Simulation summary

HSE06 run on TlCu2HfBr8 (P-1) finished: calculated band gap = 0.87 eV